Calculated properties

Calculations on Au2AgSb (P-6m2) with SevenNet-l3i5 (machine-learned potential) yield a lowest ω_opt(Γ) (< 0 if imaginary) of 25.83 cm^-1.